DFT results

With r²SCAN, we obtain for a Si dangling bond (backed by three Si) near the interface of HfO2 on Si(001) (0.6 Å into the Si from interface 1, the upper (001) face of Si against HfO2, total charge 0, reaction: Si• + H2 → Si-H + H) (remark: one path at one site in one model; the same calculation in HSE06 missed its lab check) a reaction energy from separated reactants to separated products of 1.37 eV.

With LC-ωPBE, we obtain for a silicon dangling bond back-bonded to three oxygen atoms near the interface of SiO2 with Si(110) (4.3 Å into the amorphous SiO2 from interface 2, total charge 0, reaction: Si• + HCl → Si-Cl + H) (remark: one path at one site in one model; not checked against measurements) a reaction energy from separated reactants to separated products of -0.20 eV.

Calculations on a dangling bond on a Si atom back-bonded to two Si atoms and one Ge atom near the interface of nitrided SiO2 with Si0.75Ge0.25(110) pseudomorphically strained to Si (0.9 Å into the Si0.75Ge0.25 from interface 2, total charge 0, reaction: Si• + H2 → Si-H + H) with r2SCAN+rVV10 (remark: one path at one site in one model; the same calculation in HSE06 missed its lab check) yield a reaction energy from separated reactants to separated products of 1.21 eV.